Simulation summary

When the etch step (*O)SiF3 + HF(g) + H2O(g) → *OH + H2O(g) + SiF4(g) (HF breaking the last Si-O back bond, with H2O as the proton's relay; once the site has reacted with 2 HF) on amorphous SiO2 with 4.1 OH per nm² (at a site where one Si atom starts bonded to F at 1.57, F at 1.57, F at 1.57, O at 1.59 Å, 1.45 nm² cell) is calculated with HSE06-D3(BJ)//r²SCAN+rVV10 (remark: r2SCAN+rVV10 missed its lab check on barriers; one patch of a glass that a learned potential made; one site of one small amorphous model; the surface is metastable, as it has a lower form), the ETS − E_products(ads) is 0.19 eV. We ran B3LYP-D4/C-PCM on the first intermediate along the reaction coordinate for breaking the Si-N bond of Si(NH2)2(OH)-NHSiH3 (a cluster representing silicon nitride) with OH⁻ in aqueous medium (6 further explicit waters, etchant at 1 mol/L, associative path; at this point: adduct) and found that its Si–N distance to the leaving group is 1.779 Å. We ran B3LYP-D4/C-PCM on the first transition structure in the reaction where H3PO4 cleaves the Si–N bond of Si(OH)3–NH2 (a molecular model of silicon nitride) in water (6 further explicit waters, etchant at 1 mol/L, associative path; at this point: Si-O forms) (remark: the vibrations don't confirm a saddle) and found that its Si–N distance to the leaving group is 1.866 Å, its magnitude of the imaginary frequency ν‡ is 27 1/cm, its internuclear distance of the nascent Si–O bond is 2.451 Å and its ∠(incoming group···central atom–leaving group) is 174 deg. We ran HSE06 on r²SCAN geometries on an O atom (neighbours Ga at 1.77 Å (which has 4 O), Ga at 1.78 Å (4 O); 2.84 Å from the defect) at an O vacancy (charge +2; the missing O was bonded to 3 Ga; nearest metals Ga at 2.2 Å, Ga at 2.4 Å, Ga at 2.5 Å, Ga at 2.5 Å and Ga at 2.8 Å) in amorphous Ga-Zn oxide (Ga:Zn = 5:1) (remark: such values missed their lab check; a learned potential made the glass; includes a lasting rearrangement of the glass; the sign means little, as η is near 1) and found that its ¹⁷O quadrupole coupling C_Q (eQV_zz/h) is 4.85 MHz and its quadrupole asymmetry parameter η is 0.98. When Ru migration by the vacancy mechanism in Ni2Al3 [P-3m1] (on Ni's site, paired with a vacancy of Ni) is calculated with optB86b-vdW on r²SCAN geometries (remark: the same calculation in r2SCAN missed its lab check; the whole cell distorts, so it may depend on the cell's size), the activation energy for diffusion with a frozen-in vacancy concentration is 2.46 eV. When the In-Be pair (In_Ga–Be_Ga) in beta-gallium sesquioxide [C2/m] (charge 0, spin 1/2, on the Ga site with 4 O at a mean 1.84 Å and the Ga site with 6 O at a mean 2.00 Å, about C1 symmetry, nucleus: O with 1 Be at 1.84 Å, 1 Ga at 2.10 Å and 1 In at 2.22 Å, with the most spin) is calculated with DD-PBE0 on HSE06 geometries, the isotropic ¹⁷O HFCC is -51.7 MHz, the ¹⁷O dipolar hyperfine coupling T (A∥ = a_iso + 2T) is -132 MHz, the e²qQ/h for ¹⁷O is -14.1 MHz and the Voronoi atomic spin population ρ is 0.900 electrons. We ran rev-vdW-DF2 on the band of the antisymmetric Si-N stretch of N bonded to Hf and three Si (mixed with the skeletal bend at Si bonded to four N; the higher in wavenumber of 2 such; 4 modes per cell) at the reacting site after the step N-Hf(NH2)(NMe2)2* + NH3 → N-Hf(NH2)2(NMe2)* + HNMe2 (earlier: Hf(NMe2)4 binds at N-H and loses NMe2 as HNMe2, then NH3 replaces the grafted group's NMe2 with NH2, releasing HNMe2) on β-Si3N4(0001) with 6.0 NH2 and 6.0 NH per nm² (1.5 nm² cell) (remark: not checked against measurements; the product may have lower forms) and found that its infrared intensity per cell for polarization perpendicular to the surface is 140 km/mol. When a Zn atom (bonded to 4 O; 2.77 Å from the defect) at an O vacancy (charge +2; the missing O was bonded to 1 Ga and 2 Zn; nearest metals Ga at 2.4 Å, Zn at 2.7 Å, Zn at 2.7 Å, Zn at 2.7 Å and Zn at 2.8 Å) in amorphous Ga-Zn oxide (Ga:Zn = 1:5) is calculated with HSE06 on r²SCAN geometries (remark: such values missed their lab check; a learned potential made the glass; the sign means little, as η is near 1), the C_Q (e²qQ/h) of ⁶⁷Zn is -30.3 MHz. We ran HSE06-D3(BJ)//r²SCAN+rVV10 with a CCSD(T) cluster correction on the etch step (*Ge)GeH3 + H(g) → *Ge• + GeH4(g) (H• breaking the last Ge-Ge back bond) on H-terminated Ge(111) with one H per top-layer Ge atom (1.25 nm² slab cell) (remark: not checked against measurements) and found that its overall reaction energy, separated reactants to separated products is -0.91 eV, its energy of the adsorbed products relative to the separated reactants, before desorption is -1.14 eV and its E_des of the gaseous product is 0.23 eV. We ran HSE06 hybrid DFT on the Na-Ga pair (Na_Mg–Ga_Mg) in rock-salt magnesium monoxide (charge -1, spin 1/2, about C2v symmetry, nucleus: Mg with 6 O at 2.07 to 2.14 Å, 4.15 Å from the atom with the most spin, mean of 2 alike) (remark: this charge is never the stable one; the isotropic part lacks core polarization) and found that its A_iso(²⁵Mg) is -6.76 MHz and its axial component b of the ²⁵Mg hyperfine tensor (A∥ = A_iso + 2b) is -0.31 MHz. When the reaction CCHNH* → CCHN* + H* on Co/Si-terminated CoSi2(110) is calculated with optB88-vdW//rev-vdW-DF2 (remark: the same calculation in rev-vdW-DF2 missed its lab check), the barrier height from the adsorbed reactant to the transition state is 1.22 eV. When fluorine substituting for oxygen in amorphous indium gallium oxide with In:Ga = 1:5 (mean over sites, Fermi level at the conduction band minimum, against ½F2 and ½O2) is calculated with r2SCAN meta-GGA (remark: a learned potential made the glass; not checked against measurements), the E^f (q = +1) is -0.45 eV. We ran HSE06 hybrid DFT on the Al–vacancy pair (Va_C–Al_C) in cubic diamond (carbon) (charge 0, spin 1/2, about Cs symmetry, nucleus: C with 3 C at 1.51 to 1.52 Å and 1 Al at 2.06 Å, with the most spin) and found that its A(¹³C) principal value (smallest in magnitude) is 76.3 MHz, its principal ¹³C hyperfine coupling constant of intermediate magnitude is 76.9 MHz, its principal ¹³C hyperfine coupling constant of largest magnitude is 182 MHz and its core-polarization correction to the ¹³C Fermi-contact hyperfine coupling is -39.6 MHz. We ran rev-vdW-DF2 on the reaction Si2H6* → 2 SiH3* on Ni/Si-terminated NiSi(111) precovered with 1.3 iPr-amd per nm² (1.54 nm² cell, iPr-amd: N,N'-diisopropylacetamidinate) (remark: not checked against measurements; an adsorbed state may be short-lived) and found that its reaction energy E_rxn, non-interacting separate adsorbates is -1.17 eV. We ran rev-vdW-DF2 on the enol tautomer of acetylacetone on pristine TaC(100) (molecular adsorption, coverage 0.78 nm⁻²) and found that its closest bonding distance of adsorbate O to surface Ta is 2.10 Å. We ran harmonic transition-state theory on RPBE//rev-vdW-DF2 on the surface reaction MoO2Cl2_ads → MoOCl2_ads + O_ads on Mo(321) with 7.2 × 10¹⁴ cm⁻² of preadsorbed CH3 (slab cell with a surface area of 1.11 nm²) (remark: the layer rearranges into a higher form than its reference, and a lower one may exist; the saddle has no imaginary mode on a rigid slab; the search may have missed a lower arrangement of the layer; may be too fast, as any rise to the separated fragments isn't counted) and found that its decadic logarithm of the forward rate coefficient in s⁻¹ at 200 °C is 8.9, its decadic logarithm of the forward rate coefficient in s⁻¹ at 300 °C is 9.6 and its decadic logarithm of the forward rate coefficient in s⁻¹ at 400 °C is 10.1.